Within r2SCAN+D3(BJ)-ATM, BaTlO6I in No. 149 is found to have an enthalpy of formation of -1.28 eV/atom.

Within AM05, Hf3Si in Pm-3m is found to have an enthalpy of formation of -0.34 eV/atom.

Pb5STe4 in No. 12 was studied in SevenNet-l3i5 (machine-learned potential), where its enthalpy of formation equals -0.43 eV/atom.

chalcopyrite CuGaS2 in I-42d was studied in DFT (r2SCAN), where its enthalpy of formation equals -0.73 eV/atom.